Calculations on LaTiO3 (001) (C2/m, monoclinic) (5.8 Å thick layer) with PBEsol+DMFT yield a largest paramagnetic-state d-shell local moment at long times of 0.071 μB and a highest instantaneous on-site magnetic moment of the d electrons of 1.264 μB. Calculations on a Ga_Al center in Hf2PtAl2 (P4/mbm, tetragonal) (1 out of 16) with MACE-MPA-0 (machine-learned potential) yield a substitution energy E_sub of -0.28 eV. Calculations on SrGaAlSe4 (P4/nbm, tetragonal) with PBEsol+D3 yield a calculated bandgap energy of 1.85 eV. Calculations on the (11-20) surface of SrAg2Zn (R-3m) (4.5 Å film) with BEEF-vdW yield a mean density of states in a window of roughly ±0.2 eV centred on EF of 0.313 states/eV per atom. Calculations on a v_Cs^× center (10-fold site) in Cs3MnCl5 (I4/mcm, tetragonal) (36-atom supercell, referenced to the pure elements) with r2SCAN+rVV10 (remark: doubtful: it includes the strain energy of another functional's geometry) yield a formation energy of 5.16 eV. With HISS, we obtain for a v_Mg^× center (next to 1 Ga, 10 Mg and 1 Zn) in Mg6ZnGa (C2/m, monoclinic) (periodic cell with 32 atoms) a mean density of states in a window of roughly ±0.4 eV centred on EF of 0.338 states/eV per atom. Calculations on MgPd3Au3 (P63/m, hexagonal) with DFT (r2SCAN) yield a V/N of 16.3 Å³/atom. Calculations on KCrS2O8 (P-3, trigonal) with optB88-vdW+U yield a highest spin moment of any atom of 2.924 μB. With DFT (r2SCAN), we obtain for RuCo2GeSi2 (110) (P4mm, tetragonal) (4.1 Å thick layer) (remark: doubtful) a surface energy of 1.31 J/m^2. With DFT (r2SCAN), we obtain for MgNi2Cu3 (0001) (R-3m, rhombohedral) (18.8 Å thick layer) a surface energy of 1.25 J/m^2. With PBEsol+DMFT, we obtain for the (10-11) surface of Rh2AgSn4 (R-3m) (10.9 Å film) a calculated bandgap energy of 0.00 eV. Calculations on a neutral Se vacancy (site 1 of 5) in Zr4SnSe5Te5 (P3m1) (45-atom cell, from the pure elements) with r2SCAN+D3(BJ)-ATM yield a formation energy of 3.65 eV. Calculations on a v_W^× center (site 2 of 3) in NbW3Se7Te (P3m1, trigonal) (48-atom supercell, referenced to the pure elements) with optB86b-vdW (remark: doubtful: it includes the strain energy of another functional's geometry) yield a formation energy of 2.99 eV. Calculations on a Sb_Se center in LiInSe2 (I41/amd, tetragonal) (1 out of 16) with hybrid DFT (HSE06) (remark: doubtful: it includes the strain energy of another functional's geometry) yield a substitution energy E_sub of 2.49 eV. With MACE-MPA-0 (machine-learned potential), we obtain for La4Se3S5 (P1, triclinic) a vt (polycrystal) of 2.524 km/s and a Debye temperature ΘD from the average sound velocity of 289.3 K. Calculations on Nb4Co5NiAl2 (Amm2, orthorhombic) with r2SCAN+rVV10 yield a V/N of 13.0 Å³/atom. Calculations on Fe3PtPd2 (110) (Pmmm, orthorhombic) (4.3 Å thick layer) with hybrid DFT (HSE06) yield a mean density of states in a window of roughly ±0.2 eV centred on EF of 0.300 states/eV per atom and a highest spin moment of any atom of 3.472 μB. Calculations on Mg2Y3In (10-10) (P-3m1, trigonal) (9.1 Å thick layer) with optB86b-vdW yield a mean density of states in a window of roughly ±0.2 eV centred on EF of 1.236 states/eV per atom. Calculations on the (110) surface of Fe5GaAl4 (P4/mmm) (4.0 Å film) with DFT (PBEsol) yield a magnetic moment of 1.01 μB/atom. With M06-SX, we obtain for an Y_La center in LaInOSe2 (Aem2, orthorhombic) (1 out of 8) a calculated largest Eg near the Fermi energy of 2.112 eV and a calculated energy separation between the highest filled and lowest empty states of 2.112 eV. Calculations on an atomically thin sheet of Sn2PtS6 (C2/m, monoclinic) (1 monolayer) with rev-vdW-DF2 yield a conduction band minimum below the vacuum level of 4.99 eV. Calculations on a Sc_Zr center (6-fold site) in Zr10FeSb5 (C2, monoclinic) (1 out of 20) with DFT (PBEsol) yield a substitution energy E_sub of -0.06 eV. Calculations on a Re_Nb center in A15 Nb3Al (1 out of 24) with AM05 (remark: doubtful: it includes the strain energy of another functional's geometry) yield a substitution energy E_sub of -0.20 eV. With N12, we obtain for SiSSe (P21/c, monoclinic) (remark: doubtful: it includes the strain energy of another functional's geometry) an E_form of -0.56 eV atom⁻¹. With DFT (LDA), we obtain for a Nb_Mo center in CeMo6S8 (R-3, rhombohedral) (1 out of 12) (remark: doubtful) a total magnetic moment per cell of 0.402 μB and a highest spin moment of any atom of 0.161 μB. With vdW-DF2, we obtain for an Au_Cu center in Ag2CuSnSe4 (I-4, tetragonal) (1 out of 4) a mean density of states in a window of roughly ±0.4 eV centred on EF of 0.534 states/eV per atom. Calculations on Be2SnGeP4 (100) (I-4, tetragonal) (5.3 Å thick layer) with DFT (PBEsol) (remark: doubtful: the cells may differ in a second way, such as a distortion that only some of them made, so their differences needn't come from the stated change) yield a surface energy of 0.93 J/m^2. With DFT (PBEsol), we obtain for SrMgAg5 (I-4m2, tetragonal) a V/N of 20.0 Å³/atom. With DFT (r2SCAN), we obtain for Ca5MnP4 (Cm, monoclinic) (remark: not the ground state) a highest spin moment of any atom of 4.235 μB. Calculations on MgCd2ZnTe4 (Cm, monoclinic) with TASK yield a direction-averaged hole mass mh (harmonic mean) of 0.364 m_0. Calculations on an Y_W center (6-fold site) in α-La2W2O9 (1 out of 4) with DFT (PBEsol) yield a total magnetic moment per cell of 3 μB and a highest spin moment of any atom of 0.542 μB. Calculations on ScFeSi (I4/mmm, tetragonal) with HISS yield a calculated bandgap energy of 0.00 eV.